Relaxed structures from a DFT study of interstitial H near the interface of amorphous La2O3 on amorphous SiO2

They can include metastable forms and reference structures, such as a clean host or a free molecule. Learned potentials proposed many of the starting structures, and made any amorphous part.

A periodic cell (HLa72O248Si70, charge -1), relaxed in HSE06:
391
Lattice="11 11 0 -11 11 0 0 0 26.0342" pbc="T T T"
Si 1.353 3.87 0.076
La -6.101 10.442 0.1
La 4.868 10.444 0.091
Si 1.362 14.873 0.08
O -5.311 8.107 0.255
O 5.662 8.103 0.26
O 0.964 8.159 0.324
O 0.983 19.181 0.335
La -9.684 11.865 0.497
La 1.315 11.863 0.482
O -3.6 10.809 0.583
O 7.391 10.791 0.572
La -2.305 2.994 0.789
O -1.037 11.399 0.841
O 9.955 11.39 0.843
La -2.279 14.009 0.795
O 0.096 3.242 0.874
O 2.709 3.329 0.86
La -0.68 6.439 0.926
O 0.108 14.235 0.871
O 2.716 14.318 0.856
La -0.668 17.46 0.936
O -7.98 10.51 1.112
O 2.99 10.464 1.106
La 2.806 6.99 1.398
La 2.816 18.017 1.43
O -4.881 14.283 1.541
O 6.111 14.274 1.55
O -2.21 4.938 2.213
O -2.183 15.934 2.234
O -5.604 10.582 2.438
O 5.359 10.58 2.435
O -1.508 8.209 2.539
La -3.758 8.969 2.481
La 7.211 8.979 2.452
O -1.57 19.177 2.531
O 0.915 6.117 2.593
O 0.908 17.188 2.627
La -4.527 5.297 2.828
O 8.592 13.03 2.847
La -4.517 16.329 2.784
O 4.109 5.683 2.918
O 1.288 11.919 2.941
O -2.39 13.031 2.854
O 4.099 16.657 2.936
O -9.729 11.89 2.962
La -0.944 11.03 3.31
La 10.044 11.028 3.31
La 2.73 3.801 3.36
O -8.053 8.324 3.352
O 2.799 8.275 3.372
La -4.632 12.539 3.411
La 2.718 14.784 3.36
La -7.844 10.621 3.489
La 3.107 10.59 3.483
La 6.356 12.511 3.451
O -4.613 7.46 4.015
O 6.37 7.483 4.005
O -6.905 13.198 4.098
O 4.084 13.194 4.106
La -1.402 3.856 4.243
La 0.158 7.533 4.224
O -3.078 10.219 4.335
O 7.885 10.236 4.318
La -1.458 14.836 4.302
La 0.001 18.476 4.287
O -4.053 15.095 4.537
O -4.035 4.045 4.578
O 0.375 9.788 4.844
O 0.975 3.62 4.869
La 4.008 7.101 4.947
O 0.965 14.614 4.883
O 0.251 20.72 4.861
La -7.016 7.085 4.957
O -0.93 1.605 5.063
O -0.906 12.586 5.073
O 3.557 4.876 5.587
O -0.993 5.765 5.616
O 3.541 15.843 5.614
O -4.575 12.495 5.708
O -1.024 16.708 5.679
La 1.2 1.484 5.813
O 6.356 12.403 5.768
La 1.221 12.493 5.801
La 7.371 8.564 6.036
O -8.087 10.719 5.991
O 2.99 10.723 5.994
O 1.751 18.282 6.014
O 1.792 7.316 6.062
La -3.671 8.54 6.061
La 5.327 14.443 6.191
La -5.663 14.466 6.166
La -2.528 11.969 6.55
La 8.472 11.963 6.556
La 1.412 5.096 6.753
O -5.819 8.171 6.823
O 5.215 8.178 6.83
La 1.406 16.082 6.763
La 1.335 9.404 7.036
La 1.264 20.362 7.016
O -2.264 14.119 7.547
O -1.981 18.966 7.53
O -2.288 3.088 7.559
O -3.715 10.28 7.615
O 1.444 2.763 7.729
La -2.228 5.576 7.743
O 7.34 10.246 7.673
La -6.207 10.482 7.743
La 4.846 10.529 7.693
O -0.458 10.917 7.672
O 10.57 11.035 7.695
O -2.286 7.86 7.767
O 1.424 13.743 7.755
La -2.202 16.672 7.861
O -4.753 4.935 8.044
O -4.731 15.955 8.069
O -6.035 13.021 8.246
O 4.983 13.012 8.283
O -0.111 5.23 8.579
O -8.213 9.735 8.634
O -0.09 16.268 8.635
O 2.795 9.908 8.691
O 2.876 5.385 8.815
O 2.892 16.39 8.846
La -6.176 6.795 9.046
La 4.778 6.765 9.034
La -1.781 9.696 9.15
La -0.466 2.855 9.215
La 9.312 9.664 9.156
La -4.018 13.94 9.213
La -0.494 13.888 9.243
La 6.997 13.963 9.255
La -7.872 13.941 9.358
La 3.139 13.936 9.372
O -5.775 9.097 9.746
O 5.179 9.107 9.796
O -2.157 12.335 9.956
O 8.838 12.433 10.008
O -2.446 4.543 10.108
O -2.403 15.395 10.113
La 1.119 6.098 10.429
La 1.205 17.074 10.447
O -0.121 8.387 10.46
H -2.402 18.413 10.529
O 0.301 19.75 10.494
O 1.116 3.701 10.734
O 1.167 14.682 10.739
O -8.467 12.206 10.843
La -8.359 9.78 10.862
La 3.022 9.833 10.894
O 2.702 12.229 10.936
O 5.99 6.489 11.097
O -4.898 6.578 11.118
O 3.132 7.271 11.086
O 3.189 18.27 11.124
O -2.581 9.838 11.414
O 8.522 9.952 11.416
O -4.526 13.358 11.517
O -6.87 14.77 11.492
O 4.152 14.824 11.523
La 6.512 8.757 11.592
O 6.533 13.478 11.556
La -4.7 8.875 11.679
La -2.969 16.417 12.011
La -2.993 5.353 12.099
La -2.49 12.167 12.153
La 8.516 12.173 12.201
O -6.259 10.502 12.434
O 5.032 10.547 12.38
Si -5.639 14.152 12.373
Si 5.377 14.204 12.405
La 1.978 2.587 12.541
La -0.775 8.728 12.609
La 2.022 13.592 12.573
O -0.267 17.292 12.627
La -0.769 19.751 12.582
La 4.247 6.084 12.734
O -0.33 6.246 12.661
La 4.249 17.113 12.787
O 0.005 12.492 12.918
O 0.01 1.48 13.03
O 1.539 9.655 12.984
O -9.509 9.685 13.109
O -5.016 15.422 13.134
O -2.167 3.41 13.241
O 1.951 5.033 13.222
O -2.177 14.407 13.187
O 5.978 15.468 13.2
O 1.975 16.049 13.232
O -2.83 7.579 13.356
O -6.42 13.066 13.357
O 4.634 13.08 13.364
O -2.797 18.603 13.391
Si -6.322 11.463 13.698
Si 4.802 11.471 13.655
Si 0.579 5.609 13.842
O 5.697 7.694 13.825
Si 0.595 16.638 13.832
O -5.327 7.701 13.902
O -1.486 10.715 13.937
O 9.49 10.694 13.993
O 3.359 11.149 14.332
Si -0.394 11.814 14.345
Si -0.429 0.788 14.439
Si 2.048 10.182 14.405
Si -8.998 10.205 14.529
O -7.724 11.227 14.486
Si -3.874 7.746 14.591
Si 7.116 7.744 14.587
O -4.965 11.306 14.612
O -0.262 15.515 14.644
Si -1.551 3.506 14.715
O -0.24 4.484 14.694
O 6.095 11.368 14.655
Si -1.558 14.516 14.657
O 0.956 6.815 14.926
O 0.965 17.82 14.941
O 0.904 11.137 15.092
O -10.17 11.103 15.24
O -1.045 13.062 15.211
O -1.097 2.045 15.286
O 2.49 8.903 15.315
O 3.54 6.373 15.415
O -8.506 8.912 15.396
O 7.309 9.14 15.406
O -3.64 9.159 15.373
O 3.537 17.379 15.444
O -2.71 4.123 15.693
O -3.576 6.612 15.722
Si 2.235 7.373 15.727
O -2.715 15.102 15.661
O -3.61 17.59 15.704
Si 2.229 18.374 15.766
Si -4.309 10.523 15.877
Si 6.698 10.528 15.908
O -5.349 15.753 16.189
O 5.663 15.783 16.212
Si -3.738 5.158 16.38
Si -3.75 16.133 16.353
Si 4.245 5.426 16.587
O -3.204 11.436 16.638
Si 4.252 16.44 16.615
O 7.817 11.388 16.707
O -5.512 10.22 16.916
O 5.456 10.262 16.913
O 3.121 4.318 16.955
O 3.138 15.322 16.979
O 2.107 7.367 17.345
O 2.093 18.337 17.382
O 0.996 2.877 17.739
O 0.995 13.897 17.736
O 4.488 6.418 17.844
O -3.378 16.156 17.948
O 4.493 17.43 17.872
O -3.366 5.174 17.974
Si -2.703 12.161 17.986
Si 8.305 12.157 18.033
O -1.087 1.334 18.126
O -1.094 12.35 18.075
Si 2.401 3.538 18.173
O -3.418 13.598 18.182
O 7.598 13.605 18.179
Si 2.401 14.544 18.189
Si 3.347 7.438 18.397
Si 3.341 18.439 18.423
O -7.08 8.921 18.547
O 3.937 8.912 18.544
Si -5.798 9.879 18.457
Si 5.202 9.89 18.452
O -7.565 13.386 18.619
O 3.422 13.38 18.63
Si -0.232 13.551 18.74
Si -0.221 2.547 18.76
O -1.203 3.833 18.907
Si -2.823 3.95 18.885
O -1.217 14.831 18.9
Si -2.838 14.946 18.878
O -4.479 9.154 19.101
O 6.544 9.179 19.059
O -6.148 11.24 19.259
O 4.844 11.235 19.278
O -3.116 11.331 19.295
O 1.983 4.534 19.39
O 7.875 11.372 19.367
O 1.984 15.535 19.41
O 2.867 6.938 19.829
Si -7.212 12.322 19.779
Si 3.779 12.318 19.791
O 2.875 17.94 19.858
Si -3.378 9.932 20.009
Si 7.621 9.936 20.013
O 0.386 2.175 20.224
O -1.939 9.22 20.245
O 9.065 9.229 20.236
O 0.369 13.162 20.203
O -8.548 11.556 20.266
O 2.442 11.552 20.275
O -3.325 4.06 20.416
O -3.335 15.067 20.411
Si 2.518 5.537 20.535
Si 2.519 16.537 20.557
O -6.579 13.186 20.995
O 4.416 13.182 21.003
O 3.851 4.833 21.101
Si -9.872 12.016 21.09
Si 1.114 12.019 21.088
O 3.851 15.831 21.119
O 0.34 8.215 21.204
O 0.065 10.808 21.182
O 0.332 19.21 21.216
O 0.08 21.804 21.173
Si -0.728 9.418 21.327
Si -0.728 20.423 21.324
O 6.846 10.146 21.403
O -4.125 10.213 21.404
O 1.495 5.944 21.732
O 1.496 16.946 21.753
Si -6.585 14.542 21.868
Si 4.42 14.537 21.877
Si -3.516 3.823 21.995
Si -3.524 14.825 21.992
Si 1.35 7.494 22.249
O 2.87 8.106 22.232
O 2.865 19.117 22.238
Si 1.348 18.5 22.262
O -5.102 14.881 22.352
O 5.906 14.874 22.352
O -9.336 12.543 22.524
O 1.649 12.564 22.518
O -2.98 13.372 22.496
O 8.032 13.373 22.503
O -2.827 5.009 22.824
O -1.435 9.415 22.765
O -2.83 16.003 22.829
O -1.445 20.435 22.758
Si -4.677 10.113 22.885
Si 6.317 10.094 22.893
O -6.228 9.701 23.042
O 4.764 9.695 23.076
O -7.47 14.321 23.204
O 3.543 14.312 23.217
Si -7.121 8.402 23.443
Si 3.874 8.386 23.447
O -4.606 11.556 23.607
O 6.397 11.55 23.583
O -3.822 9.028 23.714
O 7.179 9.023 23.733
O -6.108 7.211 23.816
O 4.894 7.199 23.812
O 0.843 7.776 23.75
Si -8.52 13.182 23.781
Si 2.475 13.183 23.779
O 0.848 18.79 23.764
Si -2.244 8.711 23.944
Si -3.436 12.668 23.899
Si 7.56 12.66 23.896
Si -2.238 19.711 23.937
O -2.002 7.137 24.018
O -1.985 18.139 23.984
Si -2.692 5.688 24.286
Si -2.678 16.697 24.283
O -2.196 11.878 24.598
O 8.798 11.871 24.601
O 1.381 2.977 24.684
O 1.385 13.994 24.679
O -7.939 8.731 24.813
O 3.048 8.702 24.815
O -10.042 10.35 24.779
O 0.951 10.333 24.772
O -7.612 12.329 24.802
O 3.365 12.309 24.8
O -4.015 13.729 24.931
O 6.969 13.712 24.93
O -4.142 5.979 24.979
Si 1.344 8.823 24.956
O -4.118 17.01 24.989
Si 1.357 19.841 24.962
O -1.809 4.913 25.34
Si -5.489 6.84 25.297
Si 5.514 6.836 25.294
O -1.795 15.931 25.343
O -1.828 9.32 25.373
O 9.183 9.312 25.37
La -6.141 14.479 25.751
La 4.861 14.499 25.762
O 1.359 5.444 25.949
Si -2.168 10.836 25.894
Si 8.829 10.825 25.893
O 4.553 5.758 26.004
O 1.366 16.448 25.981
O 4.54 16.777 26.016
